Q: What does HSE06 hybrid DFT give for YScGe₂ (space group Pmc2₁) (remark: doubtful: it includes the strain energy of another functional's geometry)?
A: The E_f is -0.9 eV atom⁻¹.

Task: estimate the DFT (PBEsol) result for ordered Sr₀.₅Ca₀.₅N₂ (space group C2).
Answer: E_f -0.6 eV atom⁻¹

Q: What does DFT-LDA give for CaYNi2As2 (space group P-3m1)?
A: The E_f is -1.0 eV atom⁻¹.

Q: What does DFT (PBEsol) give for a nanosheet of Li₂ReBr₆ (space group P3̄1m) (1 monolayer) (remark: not the ground state; doubtful: it includes the strain energy of another functional's geometry)?
A: The E_f is -1.0 eV atom⁻¹.

Q: What does HSE06 hybrid DFT give for AgCdAlTe₃ (space group Cm)?
A: The E_f is -0.5 eV atom⁻¹.

Task: estimate the PET-MAD-S 1.6 (machine-learned potential) result for CaAgSb (space group Pnma).
Answer: E_f -0.8 eV atom⁻¹

Q: What does r2SCAN meta-GGA give for Mg₄ZrTi₃O₁₂ (space group P1̄)?
A: The E_f is -3.2 eV atom⁻¹.

Task: estimate the HSE06 hybrid DFT result for VMoN₂ (space group P6̄m2) (remark: doubtful: it includes the strain energy of another functional's geometry).
Answer: E_f -0.8 eV atom⁻¹

Task: estimate the r2SCAN meta-GGA result for Al₄GaN₃As₂ (space group P1).
Answer: E_f -0.8 eV atom⁻¹

Q: What does PET-MAD-S 1.6 (machine-learned potential) give for YAg₃Pd₈Bi₄ (space group I4/mmm) (remark: doubtful: it relaxed to a cell whose proportions differ from the given one's by over 8%)?
A: The E_f is -0.3 eV atom⁻¹.

Q: What does SCAN+rVV10 give for Rh₃Sn (space group I4/mmm) (remark: doubtful: it includes the strain energy of another functional's geometry)?
A: The E_f is -0.2 eV atom⁻¹.

Task: estimate the TM result for Ru4NiSi5 (space group C2/m) (remark: doubtful: it includes the strain energy of another functional's geometry).
Answer: E_f -0.7 eV atom⁻¹

Q: What does DFT-LDA give for VMoCu₁₀ (space group C2/m) (remark: doubtful: it includes the strain energy of another functional's geometry)?
A: The E_f is 0.2 eV atom⁻¹.

Q: What does r2SCAN meta-GGA give for AgTaS3 (space group Cmcm)?
A: The E_f is -0.8 eV atom⁻¹.

Q: What does r²SCAN+rVV10 give for Pb2Sn2S3Te (space group P-1)?
A: The E_f is -0.5 eV atom⁻¹.

Task: estimate the HSE06 hybrid DFT result for Ba3SnO (space group Imma).
Answer: E_f -1.5 eV atom⁻¹

Task: estimate the WC result for Ag₄TeSe₂S₃ (space group C2/m).
Answer: E_f 0.0 eV atom⁻¹

Task: estimate the r2SCAN meta-GGA result for SnGe₅ (space group P2₁/m).
Answer: E_f 0.0 eV atom⁻¹

Q: What does revTPSS give for AuGaS₂ (space group Ibam) (remark: doubtful: it includes the strain energy of another functional's geometry)?
A: The E_f is -0.4 eV atom⁻¹.

Q: What does MACE-MPA-0 (machine-learned potential) give for Zr₂CoGe (space group P2₁/m)?
A: The E_f is -0.6 eV atom⁻¹.

Task: estimate the HSE06 hybrid DFT result for FeCoNi₆ (space group Cmcm) (remark: doubtful: it includes the strain energy of another functional's geometry).
Answer: E_f -0.1 eV atom⁻¹

Q: What does r²SCAN+rVV10 give for RbIrPoO₆ (space group P312) (remark: doubtful: it includes the strain energy of another functional's geometry)?
A: The E_f is -1.0 eV atom⁻¹.

Q: What does r²SCAN+rVV10 give for CsGeBiBr₆ (space group P312) (remark: doubtful: it includes the strain energy of another functional's geometry)?
A: The E_f is -1.2 eV atom⁻¹.

Task: estimate the DFT (PBEsol) result for MnFePt₂Ni₇ (space group Cm).
Answer: E_f 0.0 eV atom⁻¹

Q: What does optB88-vdW give for PtTa₂Se₆ (space group C2/m) (remark: doubtful: it includes the strain energy of another functional's geometry)?
A: The E_f is -0.7 eV atom⁻¹.

Task: estimate the r²SCAN+SOC result for Ti5Ru4Cu (space group P4/m) (remark: doubtful: it includes the strain energy of another functional's geometry).
Answer: E_f -0.7 eV atom⁻¹

Task: estimate the DFT-LDA result for MgLaCu₂Al (space group I4̄m2) (remark: doubtful: it includes the strain energy of another functional's geometry).
Answer: E_f -0.2 eV atom⁻¹

Q: What does BEEF-vdW give for Sc₅CoAg₄ (space group P4/mmm) (remark: doubtful: it includes the strain energy of another functional's geometry)?
A: The E_f is -0.2 eV atom⁻¹.

Task: estimate the r2SCAN meta-GGA result for Zn₄Sn₄PNAs₆ (space group P1) (remark: doubtful: it includes the strain energy of another functional's geometry).
Answer: E_f -0.2 eV atom⁻¹

Task: estimate the r2SCAN meta-GGA result for Ta₇V₆ (space group R3̄m).
Answer: E_f -0.1 eV atom⁻¹

Q: What does DFT-LDA give for GaSi2GeC3N (space group Pm)?
A: The E_f is -0.3 eV atom⁻¹.

Q: What does PET-MAD-S 1.6 (machine-learned potential) give for HfTaGe (space group P4/nmm)?
A: The E_f is -0.6 eV atom⁻¹.